gaseous SiF3(Me-amd) (name: (N,N'-dimethylacetamidinato)trifluorosilane) was studied in G0W0@ωB97X-D3(BJ)//ωB97X-D3(BJ) (remark: not checked against measurements), where its electron binding energy of occupied level 21, numbered downward from the highest with degenerate levels taken together equals 22.0 eV, its electron binding energy of occupied level 22, numbered downward from the highest with degenerate levels taken together equals 24.1 eV, its electron binding energy of occupied level 23, numbered downward from the highest with degenerate levels taken together equals 24.9 eV, its electron binding energy of occupied level 24, numbered downward from the highest with degenerate levels taken together equals 27.6 eV, its electron binding energy of occupied level 25, numbered downward from the highest with degenerate levels taken together equals 30.7 eV and its electron binding energy of occupied level 26, numbered downward from the highest with degenerate levels taken together equals 36.0 eV.